Simulation summary

r2SCAN+U predicts that orthorhombic Ba1 Nd2 Ni1 O5 [#71] has a ΔE_f of -3.0 eV per atom.

PBEsol gives tetragonal Sc5 Se4 Si1 [#87] an atomic volume of 20 A^3/atom.

r2SCAN gives a monoclinic Cr1 Mn1 Zr1(20-1) slab [#6] a surface energy per unit area of 2.0 J/m².

HSEsol gives tetragonal Ag7 Br48 Cs16 Nd8 Ni1 [#139] (remark: 4f moments left out; the magnetic order is undecided) a total magnetic moment per atom of 0.0 μB per atom.

r2SCAN gives orthorhombic Fe2 Ni1 [#63] a total magnetic moment per atom of 2.2 μB per atom.

r2SCAN+rVV10 predicts that orthorhombic Cu2 Ge1 Se1 Te2 [#44] has a crystal elongation from the Wulff construction of 1.06, a flatness of the Wulff construction of 1.018, a largest {hkl} Wulff area fraction of 30 %, an area-averaged γ of the equilibrium crystal shape (ECS) of 0.49 J/m², a nanoparticle formation energy (size 5 nm) of -0.047 eV per atom and a sphericity of the equilibrium crystal shape of 0.94.

r2SCAN predicts that orthorhombic Co5 Ga1 Mn6 [#65] has a lowest energy change on exchanging the positions of two dissimilar atoms of -0.28 eV.

r2SCAN predicts that monoclinic Ba8 C8 F16 O24 Rh1 Zn7 [#6] (remark: the magnetic order is undecided) has a maximum local magnetic moment of 0.67 μB, a μ_0M of 0.01 T and an energy by which FM order is favored over the best competing order of 0.0 meV per magnetic atom.